First-principles data

[TASK] O vacancy near the amorphous SiO2/β-Ga2O3(-201) interface, site 1.7 Å inside β-Ga2O3, measured from interface 1, coordinated by 3 Ga (remark: one site in one model; a metastable level in HSE06; a nearby site is lower; a lower state of another sort isn't counted; not converged with the cell's size; the same calculation in HSE06 missed its lab check): (+2/+1) charge transition level above the VBM of β-Ga2O3 = 2.46 eV
[HISS] O vacancy near the amorphous Al2O3/β-Ga2O3(-201) interface, interface 1, depth 3.4 Å into a-Al2O3, 3 aluminum neighbors (remark: one site in one model; a metastable level in HSE06; the same calculation in HSE06 missed its lab check): (+1/0) charge transition level above the VBM of β-Ga2O3 = 4.41 eV